DFT results

C (Fd-3m), V on C's site, neutral, 1 unpaired electron by r2SCAN + T-matrix (remark: not checked against measurements; leaves out scattering by the defect's spin or reorientation; rough, as its electronic state depends on the k-points) => lowest resonance frequency of phonon scattering from scattering phase shifts, sharp and broad resonances alike 5.8 THz
(0001) surface of β-Si$_{3}$N$_{4}$ bearing 6.0 NH$_{2}$ and 6.0 NH per square nanometer, band of the Hf-N stretch of NH2 bonded to Hf (the lower in wavenumber of 2 such; one mode per cell) at the reacting site after the step N-HfCl2(NH2)* + NH3 → N-HfCl(NH2)2* + HCl (earlier: HfCl4 binds at N-H and loses Cl as HCl, then NH3 replaces the grafted group's Cl with NH2, releasing HCl), lateral cell size 1.5 nm² by PBEsol (remark: such values missed their lab check in r2SCAN+rVV10; the product may have lower forms; less sure, as it couples to atoms that were held) => harmonic vibrational wavenumber ν̃ 470 cm⁻¹
gas-phase formation of Re(CH$_{3}$O)Cl$_{4}$ and HCl from ReCl$_{5}$ and CH$_{3}$OH by protonolysis by r2SCAN-D4//ωB97X-D3(BJ) (remark: the same calculation in ωB97M-V missed its lab check on transition metals' reaction enthalpies; strong spin-orbit coupling is left out) => heat of reaction ΔH at 298 K -29.4 kJ/mol
adsorbed CH$_{2}$CCHC on Al-terminated Ni$_{2}$Al$_{3}$(10-11) by RPBE//rev-vdW-DF2 (remark: the same calculation in rev-vdW-DF2 missed its lab check) => formation energy relative to CH$_{4}$(g) and H$_{2}$(g) 5.28 eV
TiB2 (P6/mmm), C migration by the interstitial mechanism, in the fastest direction, within the (001) plane by r2SCAN + harmonic transition-state theory (remark: not checked against measurements; one hop wasn't confirmed by a DFT saddle, so a barrier may be higher; most of the impurity would be trapped at vacancies, so a measured diffusivity would be lower; reaching this path from the most stable site may cost more) => log10 of the diffusion coefficient in m²/s at 100 °C -9.1, log10 of the diffusion coefficient in m²/s at 400 °C -8.4, log10 of the diffusion coefficient in m²/s at 800 °C -8.1, activation energy for diffusion from the Arrhenius slope at 400 °C 0.10 eV, log10 of the diffusion pre-exponential factor D$_{0}$ (m²/s) at 400 °C -7.6
α-cristobalite SiO$_{2}$(101) surface with a single-silanol density of 4.9 nm⁻², reaction Ni(CO)4 → Ni(CO)3* + CO (neutral ligand's displacement), 1.63 nm² slab cell by r2SCAN+rVV10 => transition-state interatomic distance of the Ni–O bond made in the reaction 2.81 Å, transition-state interatomic distance of the Ni–C bond broken in the reaction 2.93 Å, lower bound on the imaginary frequency of the transition state 42 cm⁻¹
a-In–Ga–Zn–O with cation ratio In:Ga:Zn = 3:1:2, O atom (bonded to 2 In and 1 Ga; 3.59 Å from the defect) at an O vacancy (charge +2; the missing O was bonded to 2 In, 1 Ga and 1 Zn; nearest metals In at 1.9 Å, Ga at 2.0 Å, In at 2.6 Å, In at 2.9 Å and Zn at 3.2 Å) by r2SCAN (remark: such values missed their lab check; a learned potential made the glass; includes a lasting rearrangement of the glass; the sign means little, as η is near 1) => C_Q(¹⁷O) -4.92 MHz, EFG asymmetry parameter η 0.93
Si$_{3}$Ge (P-4m2) with a substitutional Pb concentration of 7.5×10²⁰/cm³ (2.08% of Si lattice sites), chemically ordered alloy, neutral supercell dopants, site coordinated by 2 Si + 2 Ge, host r2SCAN lattice constants, mm2 site symmetry, SOC neglected by TASK on r2SCAN geometries (remark: not checked against measurements; another form is close in energy, and other methods may prefer it) => change in VBM energy due to doping, with the host atom cores as reference 0.053 eV, VBM spectral weight 96 %, projection of the VBM state onto Pb 3.7 %, CBM shift upon doping, with host-core alignment 0.009 eV, spectral weight retained by the conduction band edge 97 %, Pb character of the CBM 1.1 %
diamond cubic Si (Fd-3m), Ga on Si's site next to Se on Si's site, charge 0, spin 1/2, about C3v symmetry, nucleus: Si with 4 Si at 2.36 Å, 5.83 Å from the atom with the most spin, mean of 6 alike by HSE06 (remark: probably depends on the cell's size; the isotropic part lacks core polarization) => isotropic part of the ²⁹Si hyperfine tensor -19.2 MHz, axial component b of the ²⁹Si hyperfine tensor (A∥ = a + 2b) -0.50 MHz
reconstruction of clean monoclinic HfO$_{2}$(001) in which 2 F were then put in place of O at 8.5 per nm², recoil ejection of HfF from the surface, 6.349 eV recoil of HfF as a whole along the outward surface normal, 1 Hf-O and 5 Hf-F bonds to the surface, Hf 1.57 Å below the highest atom, 1.06 nm² cell, 0 K, single trajectory, departing fragment = kicked atoms plus any ligands still attached, minus any atoms that broke away by r2SCAN molecular dynamics (remark: may be off, as the trajectory didn't conserve energy well) => force pulling the departing fragment back at t = 23.04 fs 3.46 eV/Å, force pulling the departing fragment back at t = 47.04 fs 3.39 eV/Å, force pulling the departing fragment back at t = 77.04 fs 2.13 eV/Å, force pulling the departing fragment back at t = 116.04 fs 1.13 eV/Å, force pulling the departing fragment back at t = 167.04 fs -0.04 eV/Å, force pulling the departing fragment back at t = 229.57 fs -0.23 eV/Å
one Zr atom on free-standing monolayer 1T-PtSe2 with two Se vacancies, one in each face and as close as they can be, where it lands by r2SCAN+rVV10 => net atomic charge of Zr from Bader analysis 1.72 e, Hirshfeld magnetic moment of Zr 0.00 Bohr magnetons, net spin moment 0.0 Bohr magnetons, minimum Zr–Pt separation 2.50 Å
interstitial hydrogen near the interfaces of Si$_{3}$N$_{4}$ with the two polar faces of Al$_{0.25}$Ga$_{0.75}$N, within amorphous Si$_{3}$N$_{4}$, 0.1 Å from interface 2, where it meets the (000-1) nitrogen face of Al$_{0.25}$Ga$_{0.75}$N, attached to 1 N at charge +1 versus 1 Si at charge -1 by TASK (remark: one site in one model; shallow levels aren't counted) => stable charge state q at E$_{F}$ = E$_{V}$ (Al$_{0.25}$Ga$_{0.75}$N) 1 e, stable charge q at the Al$_{0.25}$Ga$_{0.75}$N conduction-band edge Fermi level position -1 e
Al(N(CH$_{3}$)$_{2}$)* → Al* + N(CH$_{3}$)$_{2}$* on Al-terminated NiAl(100) by optB88-vdW//rev-vdW-DF2 (remark: the same calculation in rev-vdW-DF2 missed its lab check) => activation barrier relative to the adsorbed reactant 0.78 eV
adjacent substitutional niobium (on the molybdenum site) and oxygen (on the tellurium site) in free-standing monolayer 2H-MoTe$_{2}$ by r2SCAN+rVV10 (remark: a lower bound, as the guest's own compounds aren't counted; not checked against measurements) => ΔE$_{f}$(q = 0) at the Mo-rich limit, with μ_Nb set by Nb(bcc) and μ_O by O$_{2}$(g) -3.12 eV, ΔE$_{f}$(q = 0) at the Te-rich limit, with μ_Nb set by Nb(bcc) and μ_O by O$_{2}$(g) -3.45 eV
a-In–Ga–Zn–O with cation ratio In:Ga:Zn = 1:2:1, In atom (bonded to 4 O; 3.86 Å from the defect) at an O vacancy (charge 0; the missing O was bonded to 1 In and 2 Ga; nearest metals Ga at 1.5 Å, Ga at 1.8 Å, In at 2.9 Å, In at 2.9 Å and Zn at 3.2 Å) by HSE06 on r2SCAN geometries (remark: such values missed their lab check, which had only other elements; a learned potential made the glass) => ¹¹⁵In quadrupolar coupling constant C_Q 205 MHz
cathodic half-reaction [Mn(NH$_{3}$)$_{5}$(H$_{2}$O)]³⁺ + e⁻ → [Mn(NH$_{3}$)$_{5}$(H$_{2}$O)]²⁺ in aqueous medium by PBE0-D3(BJ)/SMD//B3LYP-D4 with no outer waters and a literature proton hydration energy (remark: the same calculation in ωB97M-V/SMD missed its lab check; the method's mean absolute error on like measurements is 0.38 V) => standard reduction potential E° versus the standard hydrogen electrode 0.96 V
amorphous Al$_{2}$O$_{3}$ surface with F at an areal density of 7.2 atoms/nm², C atom (bonded to 3 H and Al; one of 2 alike) of intact adsorbed AlMe2(OiPr), surface coverage 0.90 nm⁻² by r2SCAN ΔSCF on r2SCAN+rVV10 geometries (remark: not checked against measurements; one small patch, and a learned potential made the glass; the surface is metastable, as it has a lower form; a bond of the surface opens) => C 1s XPS chemical shift vs. gas-phase DMAI (its C bonded to 3 H and Al) -0.46 eV, initial-state part of the C 1s shift (relative to C bonded to 3 H and Al in gaseous AlMe2(OiPr)) 0.30 eV, screening contribution to the C 1s CLS vs. C bonded to 3 H and Al in gas-phase dimethylaluminum isopropoxide -0.76 eV
non-crystalline Ga-Zn oxide of metal composition Ga:Zn = 1:5, Zn atom (bonded to 4 O; 3.65 Å from the defect) at interstitial H (charge -1; as H on metal; nearest metals Zn at 1.6 Å, Zn at 1.7 Å, Zn at 3.1 Å, Zn at 3.5 Å and Ga at 3.5 Å) by HSE06 on r2SCAN geometries (remark: such values missed their lab check; a learned potential made the glass; usually not the lowest form at this charge; includes a lasting rearrangement of the glass) => ⁶⁷Zn quadrupole coupling C_Q (eQV_zz/h) 17.6 MHz
*HCOOH → *COOH + *H on CH$_{2}$CHCH$_{2}$*-precovered Ru(0001), 2.9 CH$_{2}$CHCH$_{2}$* nm⁻², simulation cell of 1.02 nm² in the surface plane by harmonic transition-state theory on rev-vdW-DF2 (remark: this method missed its lab check on clean surfaces' barriers) => log10 of the forward rate constant in s⁻¹ at 200 °C 10.2, log10 of the forward rate constant in s⁻¹ at 300 °C 10.6, log10 of the forward rate constant in s⁻¹ at 400 °C 10.9, log10 k$_{b}$ (s⁻¹ per site, unit coverages) at 300 °C 3.3
SiC (F-43m), Mg on Si's site at the perfect screw dislocation, Burgers vector 1/2⟨110⟩, line along ⟨110⟩, core structure: glide set, reconstructed with a double period, one defect per 12.3 Å of line by r2SCAN (remark: this method missed its lab check in Si) => defect–dislocation interaction energy, attraction counted as positive, Fermi energy 0.28 eV above the valence band edge 2.22 eV, defect–dislocation interaction energy, attraction counted as positive, Fermi energy 1.72 eV above the valence band edge 1.27 eV
bare (101) surface of anatase TiO$_{2}$, C atom (in C9H21O3Ti; bonded to 3 H and C; one of 6 alike) of the adsorbed product of the step Ti(OiPr)4 → Ti(OiPr)3* + OiPr*, surface coverage 0.86 nm⁻² by r2SCAN on r2SCAN+rVV10 geometries (remark: the product may have lower forms) => Q$_{Bader}$ of C (ground state) -0.02 e, final-state Bader charge of C, including the core-hole charge -1.13 e, extra electrons in the adsorbate's Bader volumes with the core hole relative to the ground state (overestimate of charge transfer) 0.18, full span of initial-state C 1s XPS shifts within the set of like atoms (highest − lowest) 0.60 eV
non-crystalline In-Ga oxide of metal composition In:Ga = 2:1, Ga atom (bonded to 4 O; 3.71 Å from the defect) at interstitial H (charge -1; as H on metal; nearest metals In at 1.8 Å, In at 2.0 Å, Ga at 2.7 Å, In at 3.5 Å and In at 3.6 Å) by HSE06 on r2SCAN geometries (remark: such values missed their lab check; a learned potential made the glass; usually not the lowest form at this charge; includes a lasting rearrangement of the glass) => quadrupole interaction constant C_Q of the ⁷¹Ga nucleus 17.1 MHz
the aqueous conversion of [Sc(C2O4)2(H2O)3]⁻ (pentagonal bipyramidal, singlet, ligand bound by 4 carboxyl O) to [Sc(C2O4)2(H2O)4]⁻ (dodecahedral, singlet, ligand bound by 4 carboxyl O), balanced by liquid water; ligand, in any protonation state: oxalate by LC-ωPBE-D3(BJ)/SMD//B3LYP-D4 with no outer waters (remark: not checked against measurements) => standard ΔG at 25 °C 26.7 kJ/mol
clean InP(110), Si atom (in Cl3Si; bonded to 3 Cl, and to In of the surface) of the adsorbed product of the step Si2Cl6 → SiCl3* + SiCl3* (SiCl3 = trichlorosilyl), surface coverage 0.68 nm⁻² by HSE06 ΔSCF on r2SCAN+rVV10 geometries (remark: not checked against measurements; the product may have lower forms) => chemical shift ΔE$_{b}$ of the silicon 2p3/2 binding energy relative to silicon bonded to 3 chlorine atoms and to silicon in Si$_{2}$Cl$_{6}$ vapour -2.30 eV